At the hybrid DFT (HSE06) level, KGeF3 (space group P21/m) shows a calculated electronic band gap of 5.05 eV.
According to DFT (LDA), cubic Nb₃Pd (space group Pm-3n) has an electronic density of states near the Fermi level (within about 0.2 eV) of 1.197 states/eV per atom.
According to DFT (r2SCAN), rhombohedral Zr₂SbS (space group R3m) has a bulk resistivity × MFP, basal plane of 13.38 10⁻¹⁶ Ω m² and a (ρλ)_c of 12.99 10⁻¹⁶ Ω m².
According to DFT (PBEsol), hexagonal HfPtSi (space group P-62m) has an E_form of -1.12 eV atom⁻¹.